First-principles data

At the HSE06 on r2SCAN geometries level, an In atom (bonded to 6 O; to 5 O without the defect; 3.28 Å from the defect) at interstitial H (charge +1; as a hydroxyl; nearest metals Ga at 2.3 Å, In at 2.8 Å, In at 2.9 Å, In at 3.2 Å and In at 3.3 Å) in low-density non-crystalline InGaZnO$_4$ (mass density 5.53 g/cm³) (remark: such values missed their lab check, which had only other elements; a learned potential made the glass) shows a C_Q(¹¹⁵In) of 352 MHz.
At the r²SCAN level, H$_{i}$-O$_{i}$ in Si (elemental silicon) (most favourable atomic arrangement for each defect charge) shows a lowest principal value of the force dipole tensor at defect charge q = -1, Fermi level at the top of the valence band (positive when it dilates the crystal) of 4.0 eV, a median eigenvalue of P$_{ij}$ for q = -1 and E$_F$ = E$_v$ (positive = lattice expansion) of 4.0 eV and a highest principal component of the elastic dipole tensor, P$_{max}$ (charge state -1, Fermi level at the valence band maximum, positive for expansion of the host) of 13.3 eV.
At the scalar-relativistic r2SCAN level, a single gas-phase pair of neutral Cl and Pd atoms (most stable electronic state found, plus sign indicates excess positive charge on the Pd side) shows a dipole moment at a separation of 0.25 Å of -1.06 D, a dipole moment at a separation of 0.3 Å of -0.87 D, a dipole moment at a separation of 0.35 Å of -1.25 D, a dipole moment at a separation of 0.4 Å of -1.94 D, a dipole moment at a separation of 0.45 Å of -1.92 D and a dipole moment at a separation of 0.5 Å of -1.55 D.
According to r2SCAN with semicore states, a Zn atom (bonded to 4 O at 1.88 to 2.14 Å) in amorphous In-Ga-Zn-O (In:Ga:Zn = 1:1:2) (defect-free quenched configuration #2) (remark: such values missed their lab check; a learned potential made the glass; the sign means little, as η is near 1) has a C_Q(⁶⁷Zn) of 25.3 MHz.